Relaxed structures from a DFT study of the C vacancy at the Frank partial of interstitial type in C (Fd-3m)

They can include metastable forms and reference structures, such as a clean host or a free molecule. Learned potentials proposed many of the starting structures, and made any amorphous part.

The defect in the dipole's cell (C623), relaxed in r2SCAN:
623
Lattice="13.1884 -13.3421 0.0001 13.2961 13.3421 0.0001 0 0 10.0687" pbc="T T T"
C 16.671 -8.155 0
C 16.703 -6.63 0.019
C 12.285 -6.459 0.005
C 18.185 -6.267 0.038
C 9.329 -6.07 0.001
C 13.764 -5.955 0.013
C 18.223 -4.715 0.047
C 9.314 -4.503 0.02
C 13.779 -4.412 0.03
C 10.796 -3.913 0.033
C 15.278 -3.942 0.038
C 21.276 -2.57 0.003
C 13.814 1.834 0.041
C 18.312 2.001 0.017
C 15.316 2.374 0.023
C 15.309 3.942 0.007
C 12.335 4.428 0.029
C 12.347 5.967 0.013
C 7.93 6.237 0.048
C 9.412 6.616 0.031
C 9.444 8.141 0.017
C 19.722 -4.416 0.054
C 19.786 -2.923 0.069
C 15.301 -2.37 0.051
C 10.787 -2.343 0.059
C 7.782 -1.941 0.074
C 16.804 -1.901 0.066
C 12.297 -1.812 0.057
C 19.17 -0.784 0.079
C 16.775 -0.254 0.094
C 12.305 -0.245 0.074
C 13.808 0.267 0.056
C 9.317 1.921 0.11
C 10.819 2.39 0.074
C 6.367 2.74 0.086
C 10.841 3.954 0.05
C 6.422 4.318 0.066
C 7.9 4.681 0.062
C 9.327 0.306 0.173
C 7.851 -0.164 0.283
C 18.189 0.322 0.422
C 5.327 -0.899 1.01
C 3.873 -0.72 1.08
C 3.861 0.715 1.103
C 12.985 -12.576 1.191
C 15.843 -10.582 1.214
C 11.575 -10.53 1.22
C 13 -10.006 1.223
C 8.629 -8.697 1.232
C 13.01 -8.491 1.241
C 10.087 -8.067 1.242
C 14.473 -8.009 1.249
C 7.134 -6.298 1.239
C 7.117 -4.744 1.24
C 4.12 -3.131 1.191
C 23.452 -2.762 1.244
C 5.549 -2.386 1.181
C 19.101 -2.177 1.205
C 23.562 -1.259 1.226
C 22.216 -0.719 1.222
C 22.194 0.718 1.21
C 20.729 0.895 1.188
C 2.525 1.261 1.158
C 24.896 1.276 1.202
C 20.545 2.408 1.206
C 17.553 2.53 1.243
C 4.152 3.115 1.226
C 21.975 3.144 1.218
C 17.525 4.092 1.241
C 18.988 4.78 1.232
C 18.972 6.328 1.232
C 16.032 6.559 1.239
C 16.015 8.086 1.225
C 13.094 8.502 1.239
C 17.472 8.714 1.215
C 13.1 10.016 1.221
C 14.519 10.54 1.202
C 14.486 12.075 1.172
C 13.103 12.585 1.192
C 17.392 -8.726 1.258
C 18.915 -6.86 1.304
C 10.072 -6.535 1.257
C 14.496 -6.485 1.268
C 15.983 -6.053 1.279
C 11.545 -5.96 1.267
C 20.427 -4.971 1.31
C 16.014 -4.499 1.292
C 11.543 -4.413 1.286
C 17.507 -4.092 1.303
C 8.568 -4.032 1.283
C 13.039 -3.888 1.292
C 21.967 -3.134 1.261
C 17.571 -2.49 1.293
C 8.536 -2.416 1.321
C 13.047 -2.333 1.309
C 10.038 -1.829 1.33
C 14.56 -1.829 1.31
C 14.545 -0.256 1.317
C 11.557 0.278 1.348
C 16.026 0.261 1.311
C 11.561 1.851 1.329
C 16.059 1.877 1.28
C 13.067 2.354 1.303
C 13.075 3.908 1.287
C 8.62 4.087 1.329
C 14.565 4.438 1.268
C 10.109 4.507 1.309
C 5.696 4.931 1.304
C 14.562 5.982 1.254
C 10.134 6.055 1.291
C 11.617 6.494 1.272
C 7.205 6.831 1.314
C 11.636 8.015 1.257
C 8.725 8.709 1.28
C 10.062 -0.233 1.39
C 7.082 2.094 1.415
C 8.582 2.497 1.363
C 7.118 0.436 1.659
C 18.409 0.457 2.09
C 5.728 -0.065 2.158
C 4.631 1.049 2.348
C 13.662 -12.063 2.447
C 3.355 -2.726 2.439
C 3.246 -1.24 2.372
C 1.856 -0.75 2.414
C 20.197 0.191 2.406
C 1.846 0.758 2.422
C 18.337 2.039 2.449
C 13.704 -10.524 2.475
C 10.855 -10.033 2.482
C 15.15 -10.043 2.479
C 10.832 -8.528 2.497
C 15.19 -8.543 2.503
C 16.675 -8.149 2.518
C 12.284 -7.984 2.505
C 7.868 -6.735 2.5
C 16.707 -6.62 2.536
C 12.287 -6.456 2.522
C 9.33 -6.068 2.518
C 13.768 -5.951 2.53
C 9.315 -4.503 2.538
C 13.784 -4.407 2.546
C 6.381 -4.314 2.487
C 6.322 -2.757 2.475
C 21.251 -2.527 2.517
C 21.409 -1.055 2.46
C 24.247 -0.751 2.465
C 16.867 -0.265 2.518
C 24.232 0.76 2.459
C 22.839 1.247 2.452
C 15.316 2.377 2.535
C 4.859 2.52 2.478
C 22.736 2.738 2.475
C 19.78 2.806 2.472
C 15.309 3.943 2.525
C 19.729 4.349 2.487
C 12.334 4.428 2.547
C 16.788 4.543 2.508
C 21.184 5.071 2.492
C 12.347 5.967 2.531
C 16.774 6.098 2.501
C 13.822 6.475 2.514
C 9.409 6.62 2.55
C 18.239 6.761 2.492
C 13.821 7.999 2.498
C 9.439 8.146 2.536
C 18.217 8.296 2.481
C 10.919 8.547 2.516
C 15.27 8.544 2.482
C 10.955 10.047 2.499
C 15.241 10.046 2.461
C 12.395 10.533 2.481
C 12.43 12.072 2.458
C 18.19 -6.25 2.557
C 18.221 -4.68 2.565
C 19.69 -4.316 2.572
C 10.796 -3.913 2.55
C 15.29 -3.934 2.553
C 19.761 -2.704 2.565
C 15.325 -2.362 2.56
C 10.787 -2.343 2.576
C 7.782 -1.941 2.592
C 16.872 -1.88 2.56
C 12.297 -1.812 2.573
C 12.3 -0.245 2.59
C 13.799 0.265 2.568
C 13.812 1.834 2.557
C 9.317 1.922 2.628
C 10.818 2.39 2.592
C 6.367 2.741 2.604
C 10.84 3.954 2.568
C 6.422 4.32 2.583
C 7.899 4.684 2.581
C 7.927 6.243 2.568
C 9.326 0.306 2.69
C 7.851 -0.164 2.801
C 5.327 -0.899 3.527
C 3.873 -0.72 3.598
C 3.861 0.716 3.62
C 12.986 -12.575 3.709
C 15.843 -10.581 3.731
C 11.576 -10.528 3.737
C 13 -10.005 3.74
C 4.12 -3.131 3.709
C 5.549 -2.386 3.699
C 23.558 -1.253 3.714
C 22.211 -0.707 3.698
C 22.199 0.73 3.684
C 20.736 0.921 3.666
C 2.525 1.262 3.675
C 24.898 1.277 3.717
C 20.536 2.414 3.736
C 4.152 3.117 3.744
C 21.973 3.148 3.739
C 16.015 8.085 3.744
C 17.473 8.714 3.733
C 13.099 10.016 3.737
C 14.519 10.54 3.718
C 14.486 12.076 3.688
C 13.104 12.586 3.707
C 8.629 -8.695 3.751
C 17.393 -8.723 3.775
C 13.011 -8.489 3.759
C 10.087 -8.066 3.76
C 14.475 -8.006 3.766
C 18.914 -6.849 3.82
C 10.072 -6.534 3.775
C 14.498 -6.481 3.785
C 7.135 -6.301 3.758
C 11.546 -5.96 3.784
C 15.986 -6.047 3.797
C 20.416 -4.931 3.825
C 7.117 -4.745 3.759
C 16.017 -4.49 3.812
C 11.543 -4.412 3.803
C 17.51 -4.07 3.827
C 8.568 -4.033 3.8
C 13.041 -3.887 3.808
C 21.955 -3.119 3.777
C 23.445 -2.755 3.754
C 8.537 -2.416 3.838
C 13.05 -2.332 3.822
C 10.038 -1.83 3.847
C 14.569 -1.827 3.817
C 14.56 -0.257 3.801
C 16.067 0.268 3.776
C 11.561 1.85 3.845
C 16.074 1.861 3.778
C 13.067 2.353 3.819
C 17.57 2.452 3.751
C 13.075 3.907 3.804
C 8.619 4.089 3.845
C 17.538 4.062 3.759
C 14.566 4.436 3.785
C 10.108 4.508 3.826
C 18.99 4.769 3.752
C 5.697 4.937 3.82
C 14.563 5.981 3.772
C 10.132 6.056 3.807
C 18.972 6.323 3.753
C 11.616 6.494 3.789
C 16.033 6.557 3.758
C 7.198 6.852 3.823
C 11.635 8.016 3.773
C 13.094 8.502 3.756
C 8.718 8.724 3.794
C 17.56 -2.46 3.854
C 10.061 -0.233 3.907
C 11.557 0.278 3.864
C 7.083 2.094 3.932
C 8.581 2.498 3.88
C 19.049 -2.055 3.98
C 7.118 0.436 4.177
C 19.101 -0.532 4.524
C 5.729 -0.064 4.676
C 3.246 -1.239 4.889
C 1.855 -0.75 4.931
C 20.395 0.051 4.88
C 18.137 0.311 4.898
C 1.846 0.759 4.94
C 4.631 1.05 4.865
C 13.661 -12.062 4.965
C 13.704 -10.524 4.993
C 10.853 -10.035 5
C 15.149 -10.043 4.996
C 10.831 -8.529 5.015
C 15.19 -8.542 5.02
C 16.675 -8.148 5.035
C 12.283 -7.984 5.022
C 7.866 -6.74 5.019
C 12.286 -6.457 5.039
C 9.329 -6.07 5.036
C 13.766 -5.952 5.047
C 6.381 -4.316 5.005
C 6.322 -2.758 4.992
C 3.355 -2.726 4.956
C 21.26 -2.524 5.045
C 21.491 -1.049 4.97
C 24.241 -0.75 4.973
C 16.758 -0.257 5.043
C 24.226 0.759 4.971
C 22.829 1.245 4.962
C 18.303 1.956 5.018
C 15.321 2.369 5.048
C 4.859 2.521 4.995
C 22.734 2.734 4.993
C 19.771 2.769 5.003
C 15.313 3.935 5.039
C 19.72 4.33 5.011
C 16.792 4.526 5.024
C 21.181 5.063 5.012
C 12.347 5.967 5.047
C 16.777 6.09 5.016
C 13.823 6.474 5.03
C 18.239 6.757 5.009
C 13.821 7.998 5.015
C 18.217 8.294 4.999
C 10.917 8.549 5.03
C 15.27 8.543 4.999
C 15.24 10.046 4.978
C 10.953 10.05 5.012
C 12.394 10.534 4.995
C 12.427 12.073 4.969
C 16.707 -6.618 5.054
C 18.189 -6.247 5.075
C 18.221 -4.678 5.088
C 9.314 -4.504 5.055
C 13.782 -4.41 5.063
C 19.698 -4.326 5.113
C 10.796 -3.913 5.067
C 15.282 -3.935 5.072
C 19.769 -2.757 5.15
C 15.307 -2.366 5.084
C 10.788 -2.343 5.092
C 7.782 -1.941 5.109
C 16.81 -1.882 5.092
C 12.3 -1.812 5.088
C 12.306 -0.246 5.102
C 13.81 0.266 5.077
C 13.817 1.832 5.069
C 9.318 1.921 5.145
C 10.819 2.39 5.109
C 6.367 2.742 5.121
C 10.841 3.954 5.084
C 6.422 4.322 5.099
C 12.335 4.427 5.063
C 7.898 4.687 5.095
C 7.925 6.25 5.081
C 9.408 6.623 5.064
C 9.437 8.15 5.05
C 9.328 0.306 5.207
C 7.851 -0.165 5.318
C 5.327 -0.899 6.044
C 3.872 -0.72 6.115
C 3.86 0.716 6.137
C 12.981 -12.576 6.226
C 15.843 -10.582 6.248
C 4.12 -3.131 6.225
C 5.549 -2.386 6.215
C 23.58 -1.258 6.24
C 22.25 -0.718 6.228
C 22.209 0.718 6.215
C 20.745 0.869 6.192
C 2.525 1.262 6.192
C 24.89 1.275 6.236
C 17.472 8.713 6.249
C 14.519 10.541 6.234
C 14.484 12.076 6.204
C 13.101 12.586 6.223
C 11.573 -10.531 6.255
C 12.999 -10.007 6.257
C 8.625 -8.705 6.269
C 17.392 -8.724 6.291
C 13.01 -8.491 6.276
C 10.085 -8.071 6.277
C 14.473 -8.008 6.283
C 18.915 -6.853 6.336
C 10.071 -6.537 6.292
C 14.496 -6.483 6.302
C 7.134 -6.304 6.275
C 11.544 -5.961 6.302
C 15.983 -6.049 6.314
C 20.422 -4.949 6.348
C 7.116 -4.747 6.276
C 16.012 -4.493 6.331
C 11.542 -4.413 6.32
C 17.504 -4.075 6.348
C 8.568 -4.034 6.317
C 13.038 -3.889 6.326
C 21.965 -3.123 6.298
C 23.454 -2.759 6.275
C 13.046 -2.333 6.342
C 14.555 -1.83 6.341
C 14.544 -0.255 6.332
C 16.016 0.266 6.315
C 16.057 1.858 6.307
C 13.071 2.351 6.336
C 17.552 2.444 6.287
C 20.531 2.375 6.253
C 4.152 3.117 6.26
C 21.97 3.135 6.258
C 13.077 3.906 6.32
C 17.534 4.052 6.282
C 14.568 4.432 6.301
C 10.109 4.507 6.341
C 18.987 4.759 6.272
C 5.696 4.935 6.336
C 14.564 5.978 6.288
C 10.133 6.055 6.323
C 18.972 6.318 6.27
C 11.616 6.494 6.305
C 16.034 6.553 6.274
C 7.202 6.843 6.341
C 11.635 8.016 6.288
C 16.016 8.083 6.26
C 13.094 8.502 6.272
C 8.723 8.718 6.312
C 13.099 10.017 6.253
C 17.546 -2.462 6.386
C 8.537 -2.416 6.355
C 10.04 -1.83 6.364
C 10.064 -0.234 6.423
C 11.562 0.278 6.381
C 11.564 1.85 6.362
C 7.083 2.094 6.448
C 8.582 2.497 6.396
C 8.619 4.088 6.36
C 19.046 -2.089 6.544
C 7.118 0.436 6.693
C 19.1 -0.547 7.159
C 5.728 -0.065 7.193
C 3.245 -1.239 7.406
C 1.853 -0.751 7.448
C 20.401 0.022 7.429
C 4.63 1.049 7.382
C 13.658 -12.064 7.482
C 13.703 -10.525 7.51
C 10.851 -10.039 7.518
C 15.148 -10.045 7.513
C 10.829 -8.532 7.532
C 15.189 -8.545 7.537
C 12.282 -7.987 7.539
C 7.865 -6.742 7.536
C 6.381 -4.315 7.521
C 6.322 -2.757 7.509
C 3.354 -2.726 7.473
C 21.5 -1.068 7.495
C 24.25 -0.753 7.498
C 18.132 0.308 7.501
C 1.844 0.758 7.457
C 24.222 0.756 7.497
C 22.82 1.238 7.494
C 4.859 2.52 7.512
C 19.767 2.747 7.523
C 22.731 2.728 7.514
C 19.72 4.321 7.528
C 16.791 4.525 7.543
C 21.18 5.058 7.529
C 16.776 6.09 7.533
C 13.823 6.474 7.546
C 18.239 6.757 7.525
C 13.821 7.998 7.531
C 18.216 8.294 7.514
C 10.921 8.546 7.548
C 15.269 8.544 7.515
C 10.96 10.046 7.531
C 15.24 10.047 7.494
C 12.398 10.533 7.513
C 12.432 12.072 7.491
C 16.673 -8.152 7.551
C 16.705 -6.623 7.57
C 12.284 -6.459 7.556
C 18.188 -6.256 7.591
C 9.329 -6.072 7.553
C 13.764 -5.954 7.564
C 18.22 -4.691 7.605
C 9.314 -4.504 7.572
C 13.779 -4.412 7.581
C 19.704 -4.353 7.63
C 10.796 -3.914 7.585
C 15.278 -3.94 7.591
C 21.267 -2.54 7.566
C 15.301 -2.369 7.606
C 10.787 -2.343 7.61
C 7.782 -1.941 7.626
C 16.805 -1.89 7.619
C 12.297 -1.812 7.608
C 16.754 -0.26 7.579
C 12.306 -0.246 7.626
C 13.81 0.266 7.606
C 13.816 1.832 7.593
C 18.295 1.948 7.556
C 10.82 2.39 7.625
C 15.318 2.368 7.574
C 6.367 2.74 7.637
C 15.312 3.935 7.56
C 10.841 3.953 7.601
C 6.422 4.318 7.616
C 12.336 4.427 7.58
C 7.9 4.681 7.61
C 12.347 5.966 7.563
C 7.929 6.237 7.596
C 9.411 6.617 7.58
C 9.443 8.143 7.566
C 19.77 -2.789 7.685
C 9.328 0.306 7.724
C 9.318 1.921 7.661
C 7.851 -0.165 7.835
C 5.327 -0.899 8.561
C 3.872 -0.72 8.631
C 12.981 -12.577 8.745
C 4.12 -3.131 8.742
C 5.549 -2.386 8.732
C 3.86 0.715 8.654
C 20.7 0.831 8.74
C 2.524 1.261 8.709
C 14.484 12.076 8.724
C 13.101 12.585 8.744
C 15.842 -10.583 8.765
C 11.573 -10.532 8.772
C 12.998 -10.008 8.774
C 8.623 -8.707 8.785
C 17.391 -8.728 8.808
C 13.009 -8.492 8.793
C 10.084 -8.072 8.794
C 14.472 -8.01 8.8
C 10.07 -6.538 8.809
C 14.494 -6.487 8.819
C 7.134 -6.302 8.791
C 15.98 -6.055 8.831
C 11.544 -5.962 8.819
C 7.116 -4.746 8.792
C 16.008 -4.502 8.847
C 11.541 -4.414 8.838
C 8.568 -4.033 8.834
C 13.037 -3.889 8.844
C 21.977 -3.138 8.813
C 23.46 -2.765 8.791
C 23.582 -1.262 8.762
C 22.25 -0.729 8.757
C 22.187 0.706 8.754
C 24.89 1.273 8.756
C 16.067 1.859 8.836
C 17.561 2.444 8.817
C 20.52 2.362 8.775
C 4.151 3.115 8.777
C 21.967 3.128 8.776
C 13.075 3.907 8.838
C 17.535 4.059 8.802
C 14.565 4.435 8.819
C 18.987 4.764 8.786
C 14.562 5.98 8.805
C 10.135 6.054 8.84
C 18.972 6.321 8.784
C 11.617 6.493 8.823
C 16.032 6.558 8.789
C 11.637 8.015 8.807
C 16.014 8.086 8.775
C 13.094 8.502 8.79
C 8.73 8.703 8.827
C 17.472 8.714 8.765
C 13.1 10.016 8.772
C 14.519 10.54 8.753
C 18.915 -6.864 8.852
C 20.432 -4.988 8.856
C 17.498 -4.094 8.863
C 17.55 -2.483 8.898
C 8.537 -2.416 8.872
C 13.045 -2.333 8.86
C 10.039 -1.829 8.881
C 14.556 -1.83 8.862
C 14.558 -0.256 8.866
C 10.063 -0.233 8.941
C 11.56 0.278 8.9
C 16.058 0.27 8.863
C 11.562 1.85 8.88
C 13.068 2.352 8.855
C 8.582 2.497 8.914
C 8.62 4.086 8.878
C 10.109 4.506 8.859
C 5.696 4.929 8.853
C 7.208 6.823 8.853
C 19.072 -2.194 9.033
C 7.083 2.093 8.965
C 7.118 0.436 9.21
C 5.728 -0.065 9.709
C 3.246 -1.24 9.923
C 4.63 1.049 9.899
C 13.66 -12.064 9.999
C 13.703 -10.526 10.027
C 10.853 -10.038 10.034
C 15.148 -10.045 10.031
C 10.83 -8.531 10.049
C 6.381 -4.314 10.038
C 6.322 -2.757 10.026
C 3.355 -2.726 9.99
C 21.509 -1.085 10.021
C 1.855 -0.751 9.966
C 24.24 -0.754 10.023
C 20.406 -0.031 10.013
C 1.845 0.758 9.974
C 24.22 0.755 10.016
C 22.819 1.237 10.016
C 4.859 2.519 10.029
C 22.734 2.729 10.029
C 19.769 2.777 10.038
C 19.723 4.338 10.04
C 21.181 5.065 10.044
C 16.773 6.099 10.046
C 18.238 6.762 10.04
C 13.821 7.999 10.049
C 18.216 8.296 10.031
C 15.269 8.544 10.033
C 15.24 10.046 10.012
C 12.396 10.532 10.033
C 12.427 12.072 10.014
C 15.188 -8.546 10.054
C 12.282 -7.986 10.056
C 7.867 -6.738 10.052
C 16.786 4.545 10.055
C 13.822 6.475 10.064
C 10.921 8.545 10.067
C 10.959 10.046 10.051
